{"compound": "orthorhombic ThZr₅Ni₂", "space_group": "Amm2", "method": "anisotropic Eliashberg theory in r²SCAN", "superconducting transition temperature from anisotropic Eliashberg theory with the r2SCAN functional [K]": 9.6}
{"compound": "cubic ordered Hf₀.₇₅Ti₀.₂₅C", "space_group": "Pm3̄m", "method": "anisotropic Eliashberg theory in r²SCAN", "superconducting transition temperature from anisotropic Eliashberg theory with the r2SCAN functional [K]": 0.0}
{"compound": "thiospinel NiCo₂S₄", "method": "anisotropic Eliashberg theory in r²SCAN", "superconducting transition temperature from anisotropic Eliashberg theory with the r2SCAN functional [K]": 0.1}
{"compound": "trigonal Bi", "space_group": "P3̄m1", "method": "anisotropic Eliashberg theory in r²SCAN", "superconducting transition temperature from anisotropic Eliashberg theory with the r2SCAN functional [K]": 0.0, "lab value": "Bi (amorphous): superconducting temperature 6.11 K"}
{"compound": "rhombohedral Sc₃Ti₅N₈", "space_group": "R3̄m", "method": "anisotropic Eliashberg theory in r²SCAN", "superconducting transition temperature from anisotropic Eliashberg theory with the r2SCAN functional [K]": 4.4}